Computed values

[r2SCAN] BaTm2O4 (Pnma): average on-site force constant of Ba = 132 N/m, average on-site force constant of Tm = 239 N/m, average on-site force constant of O = 145 N/m
[r2SCAN] ZnO (P63mc): average on-site force constant of Zn = 176 N/m, average on-site force constant of O = 205 N/m
[r2SCAN+U] Zn₂Ni₃O₈ (C2/m, #12): average on-site force constant of Zn = 146 N/m, average on-site force constant of Ni = 592 N/m, average on-site force constant of O = 259 N/m
[r2SCAN+rVV10] WMoSe₂S₂ (P3̄m1, #164): average on-site force constant of W = 412 N/m, average on-site force constant of Mo = 382 N/m, average on-site force constant of Se = 200 N/m, average on-site force constant of S = 215 N/m
[r2SCAN+U] Mg₅CoO₆ (C2/m, #12): average on-site force constant of Mg = 187 N/m, average on-site force constant of Co = 194 N/m, average on-site force constant of O = 193 N/m
[r2SCAN] potassium tetracyanoplatinate(II) (K₂Pt(CN)₄) (Pccn, #56): average on-site force constant of K = 32 N/m, average on-site force constant of Pt = 429 N/m, average on-site force constant of C = 741 N/m, average on-site force constant of N = 622 N/m
[r2SCAN] Cd₂Ge₂AsP₃ (C2, #5): average on-site force constant of Cd = 94 N/m, average on-site force constant of Ge = 196 N/m, average on-site force constant of As = 165 N/m, average on-site force constant of P = 172 N/m
[r2SCAN] diiron silicide (Fe₂Si) (P3̄m1, #164): average on-site force constant of Fe = 234 N/m, average on-site force constant of Si = 183 N/m
[r2SCAN] Sc₃InN₂ (P6₃/mmc, #194): average on-site force constant of Sc = 201 N/m, average on-site force constant of In = 77 N/m, average on-site force constant of N = 181 N/m
[r2SCAN] Rb2Sn(IO3)6 (R-3): average on-site force constant of Rb = 38 N/m, average on-site force constant of Sn = 405 N/m, average on-site force constant of I = 589 N/m, average on-site force constant of O = 216 N/m
[r2SCAN] lithium copper fluorosulfate (LiCu(SO₄)F) (C2/c, #15): average on-site force constant of Li = 39 N/m, average on-site force constant of Cu = 213 N/m, average on-site force constant of S = 1216 N/m, average on-site force constant of O = 370 N/m, average on-site force constant of F = 111 N/m
[r2SCAN] Bi₂(SeO₃)₂(SeO₄) (C2/c, #15): average on-site force constant of Bi = 173 N/m, average on-site force constant of Se = 645 N/m, average on-site force constant of O = 223 N/m